First-principles data

We ran r2SCAN+rVV10 shifted to the HSE06 gap on KHg2PdBr8 (space group P-1, No. 2) and found that its calculated onset above band gap is 0.09 eV, its onset of direct absorption at 10 per μm is 1.63 eV, its direct absorption at 589 nm is 3.1 per μm and its efficiency of an ideal solar cell 0.5 μm thick by direct absorption is 27.9 %.
When CdAl4P4Se (space group R3m) is calculated with r2SCAN shifted to the HSE06 gap, the calculated onset above band gap is 0.92 eV, the onset of direct absorption at 10 per μm is 3.75 eV, the direct absorption at 589 nm is 0.00 per μm and the efficiency of an ideal solar cell 0.5 μm thick by direct absorption is 2.0 %.
We ran r2SCAN+rVV10 shifted to the HSE06 gap on CdIn2Br4 (space group Pbam, No. 55) and found that its calculated onset above band gap is 0.15 eV, its onset of direct absorption at 10 per μm is 3.57 eV, its direct absorption at 589 nm is 0.00 per μm and its efficiency of an ideal solar cell 0.5 μm thick by direct absorption is 9.3 %.
We ran r2SCAN+rVV10 shifted to the HSE06 gap on AgInSeS (space group I212121, No. 24) and found that its calculated onset above band gap is 0.10 eV, its onset of direct absorption at 10 per μm is 2.61 eV, its direct absorption at 589 nm is 6.8 per μm and its efficiency of an ideal solar cell 0.5 μm thick by direct absorption is 30.3 %.
When Bi4MnSe7 (space group Cm, No. 8) is calculated with r2SCAN+rVV10 shifted to the HSE06 gap, the calculated onset above band gap is 0.19 eV, the onset of direct absorption at 10 per μm is 1.84 eV, the direct absorption at 589 nm is 27 per μm and the efficiency of an ideal solar cell 0.5 μm thick by direct absorption is 28.5 %.
We ran r2SCAN+rVV10 shifted to the HSE06 gap on CsLaPo2 (space group R-3m, No. 166) and found that its calculated onset above band gap is 0.59 eV, its onset of direct absorption at 10 per μm is 2.61 eV, its direct absorption at 589 nm is 0.00 per μm and its efficiency of an ideal solar cell 0.5 μm thick by direct absorption is 8.9 %.
We ran r2SCAN+U shifted to the HSE06 gap on Mg2WMoO6 (space group P21/c) and found that its calculated onset above band gap is 0.37 eV, its onset of direct absorption at 10 per μm is 2.27 eV, its direct absorption at 589 nm is 3.0 per μm and its efficiency of an ideal solar cell 0.5 μm thick by direct absorption is 22.1 %.
When Rb2ErTmSe4 (space group P2/m, No. 10) is calculated with r2SCAN+rVV10 shifted to the HSE06 gap (remark: 4f levels left out), the calculated onset above band gap is 0.84 eV, the onset of direct absorption at 10 per μm is 3.64 eV, the direct absorption at 589 nm is 0.00 per μm and the efficiency of an ideal solar cell 0.5 μm thick by direct absorption is 0.7 %.
We ran r2SCAN+U shifted to the HSE06 gap on SrCa7Mn5Ti3O22 (space group P1) and found that its calculated onset above band gap is 0.32 eV, its onset of direct absorption at 10 per μm is 2.77 eV, its direct absorption at 589 nm is 4.3 per μm and its efficiency of an ideal solar cell 0.5 μm thick by direct absorption is 20.8 %.
We ran r2SCAN+rVV10 shifted to the HSE06 gap on In2ZrS3 (space group P21/m, No. 11) and found that its calculated onset above band gap is 0.25 eV, its onset of direct absorption at 10 per μm is 1.72 eV, its direct absorption at 589 nm is 40 per μm and its efficiency of an ideal solar cell 0.5 μm thick by direct absorption is 4.1 %.
When Tl2H2S (space group C2/m, No. 12) is calculated with r2SCAN+rVV10 shifted to the HSE06 gap, the calculated onset above band gap is 0.36 eV, the onset of direct absorption at 10 per μm is 3.04 eV, the direct absorption at 589 nm is 5.2 per μm and the efficiency of an ideal solar cell 0.5 μm thick by direct absorption is 18.3 %.
We ran r2SCAN shifted to the HSE06 gap on CsTlIrF6 (space group P312) and found that its calculated onset above band gap is 0.00 eV, its onset of direct absorption at 10 per μm is 1.96 eV, its direct absorption at 589 nm is 1.1 per μm and its efficiency of an ideal solar cell 0.5 μm thick by direct absorption is 10.5 %.
When palladium disulfide (PdS2) (space group P21/c, No. 14) is calculated with r2SCAN+rVV10 shifted to the HSE06 gap, the calculated onset above band gap is 0.52 eV, the onset of direct absorption at 10 per μm is 2.39 eV, the direct absorption at 589 nm is 1.4 per μm and the efficiency of an ideal solar cell 0.5 μm thick by direct absorption is 15.3 %.
We ran r2SCAN+rVV10 shifted to the HSE06 gap on barium diselenide (BaSe2) (space group Cm, No. 8) and found that its calculated onset above band gap is 0.24 eV, its onset of direct absorption at 10 per μm is 2.57 eV, its direct absorption at 589 nm is 0.66 per μm and its efficiency of an ideal solar cell 0.5 μm thick by direct absorption is 18.1 %.
When CaBi2O4 (space group Fdd2, No. 43) is calculated with r2SCAN shifted to the HSE06 gap, the calculated onset above band gap is 0.12 eV, the onset of direct absorption at 10 per μm is 3.29 eV, the direct absorption at 589 nm is 0.00 per μm and the efficiency of an ideal solar cell 0.5 μm thick by direct absorption is 14.2 %.
When Fe2PdI8 (space group C2/m, No. 12) is calculated with r2SCAN+U+rVV10 shifted to the HSE06 gap, the calculated onset above band gap is 0.07 eV, the onset of direct absorption at 10 per μm is 2.18 eV, the direct absorption at 589 nm is 5.8 per μm and the efficiency of an ideal solar cell 0.5 μm thick by direct absorption is 24.3 %.
When Mn6O7F5 (space group C2) is calculated with r2SCAN+U shifted to the HSE06 gap, the calculated onset above band gap is 0.13 eV, the onset of direct absorption at 10 per μm is 3.01 eV, the direct absorption at 589 nm is 0.00 per μm and the efficiency of an ideal solar cell 0.5 μm thick by direct absorption is 10.0 %.
We ran r2SCAN+rVV10 shifted to the HSE06 gap on germanous oxide (GeO) (space group I4/m, No. 87) and found that its calculated onset above band gap is 0.29 eV, its onset of direct absorption at 10 per μm is 3.45 eV, its direct absorption at 589 nm is 0.00 per μm and its efficiency of an ideal solar cell 0.5 μm thick by direct absorption is 10.4 %.
When K2OsBr6 (space group C2/m) is calculated with r2SCAN+rVV10 shifted to the HSE06 gap, the calculated onset above band gap is 1.10 eV, the onset of direct absorption at 10 per μm is 2.56 eV, the direct absorption at 589 nm is 0.51 per μm and the efficiency of an ideal solar cell 0.5 μm thick by direct absorption is 12.0 %.
When ordered In0.5Al0.5Sb (space group R3m, No. 160) is calculated with r2SCAN+rVV10 shifted to the HSE06 gap, the calculated onset above band gap is 0.10 eV, the onset of direct absorption at 10 per μm is 2.22 eV, the direct absorption at 589 nm is 6.9 per μm and the efficiency of an ideal solar cell 0.5 μm thick by direct absorption is 29.4 %.
We ran r2SCAN+rVV10 shifted to the HSE06 gap on Rb3Bi2PuS6 (space group C2/m, No. 12) and found that its calculated onset above band gap is 0.86 eV, its onset of direct absorption at 10 per μm is 4.28 eV, its direct absorption at 589 nm is 0.00 per μm and its efficiency of an ideal solar cell 0.5 μm thick by direct absorption is 1.6 %.
When LiAgC2 (space group P-6m2, No. 187) is calculated with r2SCAN shifted to the HSE06 gap, the calculated onset above band gap is 1.06 eV, the onset of direct absorption at 10 per μm is 3.35 eV, the direct absorption at 589 nm is 0.00 per μm and the efficiency of an ideal solar cell 0.5 μm thick by direct absorption is 1.4 %.
When FrAsS3 (space group Immm, No. 71) is calculated with r2SCAN+rVV10 shifted to the HSE06 gap, the calculated onset above band gap is 0.28 eV, the onset of direct absorption at 10 per μm is 3.13 eV, the direct absorption at 589 nm is 0.00 per μm and the efficiency of an ideal solar cell 0.5 μm thick by direct absorption is 7.7 %.
When K2TiSb2S6 (space group C2/m) is calculated with r2SCAN+rVV10 shifted to the HSE06 gap, the calculated onset above band gap is 0.07 eV, the onset of direct absorption at 10 per μm is 1.26 eV, the direct absorption at 589 nm is 26 per μm and the efficiency of an ideal solar cell 0.5 μm thick by direct absorption is 30.7 %.